Calculated properties

amorphous Sr37Al33Si30 oxide; r2SCAN+rVV10 (remark: a learned potential made the glass); mean Born charge (Al): 2.53 e; mean Born charge (O): -1.79 e; mean Born charge (Si): 2.99 e; mean Born charge (Sr): 2.41 e
amorphous In8Se80S12; DFT (r2SCAN) (remark: a learned potential made the glass); static dielectric constant: 10.023
glassy Zr-Bi-O (cation ratio Zr:Bi = 60:40); r2SCAN+rVV10 (remark: a learned potential made the glass); harmonic heat capacity (100 K): 0.149 J/(g K); harmonic heat capacity (150 K): 0.218 J/(g K); harmonic heat capacity (200 K): 0.269 J/(g K); harmonic heat capacity (250 K): 0.306 J/(g K); harmonic heat capacity (300 K): 0.332 J/(g K); harmonic heat capacity (400 K): 0.364 J/(g K)
glassy La-Ti-Ta-O (cation ratio La:Ti:Ta = 40:32:28); r2SCAN+rVV10 (remark: a learned potential made the glass); density: 6.16 g/cm³